Simulation summary

| compound | space group | theory | shear modulus (Hill average) [GPa] | Young's modulus (Hill average) [GPa] | highest zone-centre vibration of the computed cell [cm⁻¹] | Poisson's ratio (Hill average) | longitudinal speed of sound in a polycrystal [km/s] | transverse speed of sound in a polycrystal [km/s] |
|---|---|---|---|---|---|---|---|---|
| monoclinic AuCs2CuTe2 | C2/m | DFT (PBEsol) | 4.62 | 12.36 | 271.0 | 0.337 | 1.904 | 0.944 |